Computed values

Calculations on Zn(OH)F [Pnma] with r2SCAN yield a ΔH$_{f}$ of -1.79 eV atom⁻¹.

With r2SCAN+rVV10, we obtain for SrZnAs$_{2}$ [Imm2] a ΔH$_{f}$ of -0.85 eV atom⁻¹.

Calculations on NbBeSi [P-6m2] with PBE yield a ΔH$_{f}$ of -0.41 eV atom⁻¹.

With r2SCAN, we obtain for LuPdZn [P-62m] a ΔH$_{f}$ of -0.75 eV atom⁻¹.

Calculations on RaSr$_{2}$Ca [P4/mmm] with PBEsol yield a ΔH$_{f}$ of 0.04 eV atom⁻¹.

With r2SCAN+rVV10, we obtain for BaMg$_{2}$NiH$_{8}$ [P-3m1] a ΔH$_{f}$ of -0.34 eV atom⁻¹.

With r2SCAN, we obtain for ZrAgGe [P4/nmm] a ΔH$_{f}$ of -0.49 eV atom⁻¹.

Calculations on LiZrGe [P-62m] with r2SCAN yield a ΔH$_{f}$ of -0.59 eV atom⁻¹.

With r2SCAN, we obtain for Rb$_{3}$TaO$_{4}$ [Pnma] a ΔH$_{f}$ of -2.42 eV atom⁻¹.

Calculations on LiBO2 [I-42d] with HSE06 yield a ΔH$_{f}$ of -2.49 eV atom⁻¹. Experimentally, LiBO2 (P21/c) has a formation enthalpy of -243.4 kcal/mol (298 K, solution calorimetry).

With PBEsol, we obtain for La$_{3}$Cd$_{5}$In [P-62m] a ΔH$_{f}$ of -0.41 eV atom⁻¹.

Calculations on Ta$_{2}$Sn [Pnma] with r2SCAN yield a ΔH$_{f}$ of -0.02 eV atom⁻¹.

Calculations on Lu$_{3}$ScPb$_{2}$Te$_{2}$ [P4/mmm] with r2SCAN yield a ΔH$_{f}$ of -0.96 eV atom⁻¹.

With r2SCAN+rVV10, we obtain for AgI$_{2}$Cl [Cmc2$_{1}$] a ΔH$_{f}$ of -0.26 eV atom⁻¹.

Calculations on Cu$_{4}$TiTe$_{4}$ [I-42m] with r2SCAN yield a ΔH$_{f}$ of -0.35 eV atom⁻¹.

With r2SCAN, we obtain for CuReO$_{3}$F$_{2}$ [P2$_{1}$/m] a ΔH$_{f}$ of -1.76 eV atom⁻¹.

With r2SCAN+rVV10, we obtain for Cs$_{2}$BeH$_{4}$ [C2/m] a ΔH$_{f}$ of -0.35 eV atom⁻¹.

With PBEsol, we obtain for Ba4SnW2O12 [R-3m] a ΔH$_{f}$ of -2.65 eV atom⁻¹.

With HSE06, we obtain for Mg$_{3}$P$_{2}$ [P-4m2] a ΔH$_{f}$ of -0.69 eV atom⁻¹. Experimentally, Mg3P2 (Ia-3) has a formation enthalpy of -0.96269 eV/atom (298 K).

Calculations on Na$_{2}$LaPdBi$_{4}$ [P4/nmm] with r2SCAN+rVV10 yield a ΔH$_{f}$ of -0.60 eV atom⁻¹.

With r2SCAN, we obtain for Zn$_{7}$Au$_{2}$S$_{8}$ [F-43m] a ΔH$_{f}$ of -0.62 eV atom⁻¹.

With r2SCAN, we obtain for LaSc5Zn6 [P4/mmm] a ΔH$_{f}$ of -0.38 eV atom⁻¹.

Calculations on BaCd$_{2}$Sb$_{2}$ [P-3m1] with r2SCAN+rVV10 yield a ΔH$_{f}$ of -0.68 eV atom⁻¹.

With r2SCAN, we obtain for SrCaNH [R3m] a ΔH$_{f}$ of -0.84 eV atom⁻¹.